Computed values

crystal	space group	system	functional	remark	specific surface energy [J/m2]
orthorhombic BeSiN2	-	(010) slab, 8.6 Å film	HSE06	-	2.6
lanthanum nickel germanide (La3Ni3Ge2)	Cmcm, #63	(110) slab, 7.8 Å film	optB88-vdW	doubtful: it includes the strain energy of another functional's geometry	1.3
Nb3MoCN2	Immm, #71	(100) slab, 10.9 Å film	vdW-DF3-opt2	doubtful: it includes the strain energy of another functional's geometry	2.0
TaNb2Mo3	Cmmm	(010) surface, 6.9 Å film	PBEsol	-	2.9
L21 YCu2In	-	(110) slab, 6.9 Å film	LDA	doubtful: it includes the strain energy of another functional's geometry	1.7
intermetallic Rh4Pt5	I4/mmm, #139	(110) slab, 11.6 Å film	HSE06	doubtful: it includes the strain energy of another functional's geometry	2.1
K2HgCl4	C2/m	(010) surface, 10.4 Å film	PET-OMAD-S (machine-learned potential)	-	0.1
strontium copper germanide (SrCu3Ge2)	C2/m, #12	(110) slab, 11.6 Å film	PET-OMAD-S (machine-learned potential)	-	1.1